Calculated properties

formula & symmetry & system & method & remark & result \\
\hline
an isolated pair of neutral Ir and Hg atoms & - & lowest electronic state found, classical scattering by the repulsive part of the potential, by centre-of-mass energy & scalar-relativistic MP2 & not checked against measurements; less sure, as one determinant describes the pair poorly & σ$_{m}$ at 100 eV 5.87 Å²; σ$_{m}$ at 300 eV 3.90 Å² \\
dissociative ionization of gaseous AsS$_{2}$ into AsS + S⁺ + 2 e⁻ by electron impact & - & - & B2GP-PLYP-D3(BJ)//ωB97X-D3(BJ) & not checked against measurements & thermodynamic threshold (T = 0 K) 12.86 eV \\
isolated neutral Co–Nb diatomic system & - & classical trajectories on the repulsive branch of the lowest potential curve found, Co impinging on stationary Nb, laboratory impact energy & scalar-relativistic r2SCAN & not checked against measurements & nuclear stopping cross-section S$_{n}$(E) at E = 163 eV 277 eV Å²; nuclear stopping cross-section S$_{n}$(E) at E = 490 eV 542 eV Å²; nuclear stopping cross-section S$_{n}$(E) at E = 1634 eV 1050 eV Å²; nuclear stopping cross-section S$_{n}$(E) at E = 4903 eV 1670 eV Å² \\
elementary step CCCC* → 2C2* on CoSi(100) (Co/Si-terminated) & - & - & rev-vdW-DF2 & this method missed its lab check & E$_{TS}$ − E$_{IS}$, with the adsorbed reactant as initial state 0.97 eV \\
CoSi$_{2}$(111) (bare, Si-Co-Si termination) & - & C atom (bonded to H, 2 C and Pt, and to Si of the surface) of intact adsorbed Pt(MeCp)Me3, surface concentration Γ = 0.91 nm⁻² & r2SCAN ΔSCF on r2SCAN+rVV10 geometries & its lab check passed, but had no case like this & C 1s binding energy (referenced to the Fermi level, calibrated to one measured line) 284.82 eV \\
MgO & - & boron-boron pair (B$_{Mg}$–B$_{Mg}$), lowest-energy configuration for each charge state & DD-r2SCAN & not checked against measurements & min eig(P$_{ij}$), elastic dipole tensor, q = +2, E$_{F}$ − E$_{VBM}$ = 0 (positive for expansion) -0.4 eV; intermediate principal value of the force dipole tensor (elastic dipole, positive for dilation of the crystal) in the +2 charge state, E$_{F}$ at the valence band top 4.7 eV; highest principal component of the elastic dipole tensor, P$_{max}$ (charge state +2, Fermi level at the valence band maximum, positive for expansion of the host) 14.7 eV \\
La-doped layered hexagonal Al$_{0.67}$Sc$_{0.33}$N (16.7% of cation sites, layers held flat) & - & pinned to the wurtzite polymorph's (0001) surface mesh, biaxial in-plane strain of -1%, cation disorder from a single Al$_{24}$Sc$_{16}$La$_{8}$N$_{48}$ SQS & HSE06 on r2SCAN+rVV10 geometries & not checked against measurements & VBM relative to the wurtzite film's VBM (anion-aligned) 0.42 eV; CBM relative to the wurtzite film's CBM (anion-aligned) -0.54 eV \\
wurtzite Al$_{0.67}$Sc$_{0.33}$N(0001) film sandwiched between two Al(111) electrodes under short-circuit boundary conditions & - & 8 cation planes thick, ordered alloy with zigzag chains of the rarer cation, fcc Al strained to fit the film, abrupt single-domain model, with 1 N removed and 1 O added for each outermost cation at its top interface, polarized toward the top interface, planes counted from the interface that the polarization points away from & r2SCAN+rVV10 & not checked against measurements; an electrode reconstructed & cation ⟨q$_{Bader}$⟩ in cation layer 7 2.24 e; cation ⟨q$_{Bader}$⟩ in cation layer 8 1.40 e \\
isolated neutral Ba–Hg diatomic system & - & lowest state identified, spin-unrestricted SCF & scalar-relativistic r2SCAN & - & number of excess majority-spin electrons at a distance of 0.4 Å 2; number of excess majority-spin electrons at a distance of 0.45 Å 2; number of excess majority-spin electrons at a distance of 0.5 Å 2; number of excess majority-spin electrons at a distance of 0.6 Å 2; number of excess majority-spin electrons at a distance of 0.7 Å 2; number of excess majority-spin electrons at a distance of 0.8 Å 2 \\
copper at the Σ13 (431)[-111] symmetric tilt boundary of body-centered cubic Mo & - & Mo substitutional site, 2.9 Å off the boundary plane, 1 solute/1.01 nm² & r²SCAN & this method missed its lab check & segregation energy relative to a substitutional site in bulk Mo (negative = favorable segregation) -0.13 eV \\
amorphous gallium zinc oxide with an atomic Ga:Zn ratio of 5:1 & - & O atom (bonded to 3 Ga; 3.87 Å from the defect) (the higher in coupling of 2 such) at an O vacancy holding two H (charge +2; as one H on metal and a hydroxyl; the missing O was bonded to 3 Ga; nearest metals Ga at 1.8 Å, Ga at 1.9 Å, Ga at 2.2 Å, Ga at 3.4 Å and Ga at 3.7 Å) & LAK on r2SCAN geometries & such values missed their lab check; a learned potential made the glass & ¹⁷O quadrupolar coupling constant C_Q 5.55 MHz \\
polar orthorhombic (Pca21) HfO$_{2}$ with Y on 6.25% of the cation sites and compensating vacancies on 1.56% of the O sites & - & (001) film, +2% biaxial strain, one Hf$_{30}$Y$_{2}$O$_{63}$ SQS & r2SCAN+rVV10 & - & mean Born dynamical charge of Y 3.94 e; mean Born dynamical charge of Hf 5.16 e; mean Born dynamical charge of O -2.58 e \\
methylated amorphous SiO2 (a model of SiOCH), with 2.8 Si-CH3 and 1.4 OH per nm² & - & reaction Ru(tmm)(CO)3 → Ru(tmm)(CO)2* + CO (Ru(tmm)(CO)3 = tricarbonyl(trimethylenemethane)ruthenium) at a full inhibitor layer of bis(dimethylamino)dimethylsilane (bound by SiMe2(NMe2)2 + H* → SiC4H12N* + C2H7N; 0.7 per nm²), 1.45 nm² cell & HSE06-D3(BJ)//r2SCAN+rVV10 & not checked against measurements; from a constrained structure, not a true saddle; one patch of a glass that a learned potential made; the constraint may raise the top; the slab may have a lower form & transition-state energy referenced to the reactants at infinite separation 2.20 eV; activation energy E$_{a}$ referenced to the adsorbed state 2.87 eV; E$_{TS}$(inhibited) − E$_{TS}$(uninhibited), each at its best site 1.04 eV \\
gas-phase dissociation Ti(NEtMe)3⁻ → Ti(NEtMe)2 + NEtMe⁻ & - & - & ωB97M-V//ωB97X-D3(BJ) & not checked against measurements & reaction energy for dissociation at 0 K 3.13 eV \\
pseudomorphic Fe film on Pt(100) & - & 2 monolayers & r2SCAN+rVV10 & the program warned about an electronic state & work function Φ 4.00 eV; shortest bond from the contact layer to a substrate Pt atom 2.61 Å; QTAIM (Bader) charge per atom of the first layer 0.36 e; absolute value of the Hirshfeld-projected spin moment per atom, top layer 3.25 μ_B; d-band center (ε$_{d}$) of the topmost layer relative to E$_{F}$ -1.59 eV \\
Sr$_{3}$Ti$_{2}$O$_{7}$ member of the Ruddlesden-Popper homologous series & - & epitaxial (001) film, -0.5% in-plane biaxial strain, I4/mmm symmetry & PBEsol & not checked against measurements & strain energy relative to the unstrained cell 7.5 meV per formula unit; average in-plane normal stress (positive in tension) -1.6 GPa \\
near-interface N dangling bond back-bonded to three Ga for Si$_{3}$N$_{4}$ on polar Al$_{0.25}$Ga$_{0.75}$N faces & - & 0.9 Å into the Al0.25Ga0.75N from interface 2, the N face, (000-1), of Al0.25Ga0.75N against Si3N4, total charge 0, reaction: N-H + H′2 → N-H′ + HH′ & r2SCAN+rVV10 & one path at one site in one model; an end point may not be fully relaxed; more than one step, with one saddle converged; the path dips below its end; not checked against measurements & activation energy of the reverse reaction 0.86 eV \\
regular silicon-oxygen bond near the interface of amorphous La$_{2}$O$_{3}$ on amorphous SiO$_{2}$ & - & 2.7 Å into the amorphous SiO2 from interface 1, total charge 0, reaction: Si-O + a free H atom → Si• + H-O & HSE06 & one path at one site in one model; an end point may not be fully relaxed; may include a change elsewhere in the stack; more than one step, with one saddle converged; not checked against measurements & energy barrier from the initial state to the transition state 0.06 eV \\
rutile SnO2 & P42/mnm & interstitial Co & DD-RSH-CAM & a lower state may be missing; less sure for a partly filled d or f shell; the host's gap may be too wide; this method missed its lab check & trap level E$_{t}$ − E$_{v}$ (3+/2+) 1.57 eV; trap depth E$_{c}$ − E$_{t}$ (3+/2+) 2.57 eV \\
NiSi & Pnma, #62 & randomly distributed H interstitials, defect-to-lattice-site ratio 12.0:100 & r2SCAN on PBEsol geometries & - & density of states at the Fermi level 0.28 states/(eV atom) \\
F in place of one Ti atom 2.2 Å below the TiN(100) surface & - & structural relaxation displaces fluorine from the site & rev-vdW-DF2 & this method missed its lab check on pure metals; metastable, as a structure with a displaced host atom lies lower & substitution energy of F for Ti (F referenced to gas-phase HF minus ½ H$_{2}$, Ti to solid Ti) 5.58 eV \\
gaseous PtF & - & name: platinum monofluoride & binary-encounter-Bethe (BEB) theory on Hartree-Fock orbitals with an ωB97M-V threshold & not checked against measurements; its ionization threshold is unsure; Hartree-Fock's electronic state may differ from DFT's & total cross section for ionization by electron impact at 10 eV 0.00191 Å²; total cross section for ionization by electron impact at 12 eV 0.234 Å²; total cross section for ionization by electron impact at 15 eV 1.10 Å²; total cross section for ionization by electron impact at 20 eV 2.68 Å²; total cross section for ionization by electron impact at 30 eV 4.84 Å²; total cross section for ionization by electron impact at 50 eV 6.67 Å² \\
Si–H bond scission by HF(aq) in the SiH(SiH$_{3}$)$_{2}$–H cluster model of Si & - & associative attack at 1 molar etchant, with 3 more water molecules included explicitly & ωB97M-V/C-PCM//B3LYP-D4 & this method missed its lab check; the change with temperature is unreliable & decadic logarithm of the Eyring–Polanyi rate per bond in s⁻¹ at 80 °C with etchant at 1 mol dm⁻³ -3.0 \\
Mo(CO)6 adsorbed on bare Si(100), with buckled dimers (p(2×2)) & - & coverage 0.85 per nm², intact & RPA+rSE@PBEsol//r2SCAN+rVV10 & not checked against measurements; at best metastable, as a reacted form is lower in r2SCAN+rVV10 & binding energy to the surface (negative if bound) -0.81 eV \\